DFT results

Crystal	System	Method	Remark	Segregation energy from its most stable form, off the lattice sites beside an empty Si site, in bulk TiSi2 (negative if bound) (most stable site) [eV]
C incorporated on the Si sublattice where C54-type TiSi2(001) coherently joins O-terminated low-quartz SiO2(0001)	1 solute per 0.59 nm², 1:1 surface-cell coincidence, twist 0.1°, SiO2 strain -2.9% and -3.4%, axes set so that a < b < c	r²SCAN	not checked against measurements; an idealized interface, with no sites tried inside the SiO2; the solute relaxes over 1 Å off that site	-2.96